With r²SCAN, we obtain for half-Heusler YPdSb [F-43m] an energy to give off solid Sb of 1.87 eV per Sb atom and a mass that the first step gives off as Sb of 28.8 %.
With r²SCAN, we obtain for half-Heusler YNiSb an energy to give off solid Sb of 1.90 eV per Sb atom and a mass that the first step gives off as Sb of 12.9 %.
With r2SCAN+rVV10, we obtain for Ba2SrSb2 [Pnma] (remark: the crystal is unstable) an energy to give off solid Sb of 2.08 eV per Sb atom.
With PBE, we obtain for half-Heusler ScNiSb [F-43m] (species: Sb, start: crystal) an energy to give off solid Sb of 1.69 eV per Sb atom and a mass that the first step gives off as Sb of 54.0 %.
With r2SCAN+rVV10, we obtain for Ba2CdSb2 [Cmc2_1] an energy to give off solid Sb of 1.33 eV per Sb atom.
With r²SCAN, we obtain for half-Heusler LuNiSb [F-43m] an energy to give off solid Sb of 1.93 eV per Sb atom and a mass that the first step gives off as Sb of 17.1 %.